{"formula": "thorium brannerite (Ti₂ThO₆)", "case": "oxygen vacancy", "xc": "the study of a defect (r2SCAN, against HSE06's band edges)", "mid-gap defect formation enthalpy ΔHf(V_O) under extreme oxygen-poor growth conditions [eV]": -1.17}
{"formula": "MoNbS₄", "sg": "#59", "case": "spin-restricted", "xc": "r2SCAN", "cell volume per atom [Å³ per atom]": 19.5}